Calculated properties

Task: estimate the hybrid DFT (HSE06) result for Na2CuAs (Cmcm).
Answer: lowest optical phonon at the zone centre (negative if imaginary) 93.34 cm⁻¹

Q: What does DFT (r2SCAN) give for Sc2SbAsO6 (R3m) (+1.6% equibiaxial strain in (10-10))?
A: The lowest optical phonon at the zone centre (negative if imaginary) is 73.50 cm⁻¹.

Q: What does DFT (r2SCAN) give for BaCa2PSb (P4mm)?
A: The lowest optical phonon at the zone centre (negative if imaginary) is 55.27 cm⁻¹.

Q: What does DFT (r2SCAN) give for LaCoCd5 (P4/mmm) (remark: doubtful: the run may have ended in a false, metastable or unconverged electronic or spin state)?
A: The lowest optical phonon at the zone centre (negative if imaginary) is -29.08 cm⁻¹.

Q: What does HSE06+D3 give for AsAt3 (R-3) (6 GPa)?
A: The lowest optical phonon at the zone centre (negative if imaginary) is 42.02 cm⁻¹.

Q: What does DFT-PBEsol give for W2Ta (Cmcm) (constrained to the W2Mo lattice)?
A: The lowest optical phonon at the zone centre (negative if imaginary) is 127.9 cm⁻¹.

Task: estimate the DFT-PBEsol result for La2Pd3NiAl2 (P3m1).
Answer: lowest optical phonon at the zone centre (negative if imaginary) 55.36 cm⁻¹, resistivity from phonons at 300 K (in the basal plane) 16.60 μΩ cm, resistivity from phonons at 300 K (along c) 40.19 μΩ cm, electron-phonon coupling constant λ 0.342 and electrons' mean free path at 300 K 6.942 nm

Q: What does PET-MAD-S 1.6 (machine-learned potential) give for Zr2TiAg (P4/mmm) (remark: doubtful: it relaxed to a cell whose proportions differ from the given one's by over 8%)?
A: The lowest optical phonon at the zone centre (negative if imaginary) is 112.7 cm⁻¹.

Task: estimate the DFT (r2SCAN) result for BaGeAs2O8 (C2/m).
Answer: lowest optical phonon at the zone centre (negative if imaginary) 66.06 cm⁻¹, mean electronic relative permittivity 3.114 and long-wavelength refractive index (mean over directions) 1.764

Q: What does DFT-PBEsol give for Ba2Ca2As2O (I4/mmm)?
A: The lowest optical phonon at the zone centre (negative if imaginary) is 67.34 cm⁻¹.

Q: What does WC give for Cd2Ge (Fm-3m)?
A: The lowest optical phonon at the zone centre (negative if imaginary) is 109.9 cm⁻¹.

Task: estimate the DFT-PBEsol result for rhombohedral lanthanum gallium oxide (ε_[0001] = -2%, uniaxial).
Answer: lowest optical phonon at the zone centre (negative if imaginary) 60.15 cm⁻¹, mean lattice thermal conductivity at 300 K 3.964 W/(m K), lattice thermal conductivity across the c axis at 300 K 3.678 W/(m K), lattice thermal conductivity along the c axis at 300 K 4.535 W/(m K) and mean lattice thermal conductivity at 300 K with a single isotope of each element 3.971 W/(m K)